Simulation summary

compound	symmetry	system	functional	result
Cs2SnBrClI2	C2/m	-	PET-OMAD-S+D3(BJ) (machine-learned potential)	volume 40.4 Å³ per atom
NbMoSi2C4	P3m1, #156	P replacing Si (site 1 of 2), 1 out of 8	HSE	electronic density of states near the Fermi level (within about 0.4 eV) 0.300 states/eV per atom